Calculated properties

KAgZrF<sub>6</sub> (potassium silver zirconium fluoride) (space group P312) by HSE06+BSE -> binding energy of the lowest direct exciton 3.145 eV, energy of the lowest bright exciton 4.573 eV
Ca<sub>2</sub>MnO<sub>3</sub> (calcium manganese oxide) (space group Immm), keeping the Ca<sub>2</sub>CuO<sub>3</sub> lattice by PBEsol+SOC -> net magnetic moment 0.54 μB per atom
Hf2Mn3Ir (space group R-3m) by HSE (remark: not the ground state) -> bulk modulus 133 GPa
CsIF6 (space group R-3m) by r²SCAN (remark: doubtful) -> hole mass (harmonic mean over directions) 5.246 m_e
Zr-Ta compound ZrTa<sub>2</sub> (space group Fd-3m) by rMS-RPBEl -> volume 20.0 Å³ per atom
Ga<sub>3</sub>Tl<sub>3</sub>S<sub>3</sub>Te<sub>2</sub>Se (space group P31m) by LDA -> volume 26.5 Å³ per atom
NaScSSe (space group R3m) by r²SCAN -> formation energy -1.83 eV per atom
BaPbTi<sub>3</sub>O<sub>8</sub> (barium lead titanium oxide) (space group Cm) by GGA-PBEsol -> volume 14.1 Å³ per atom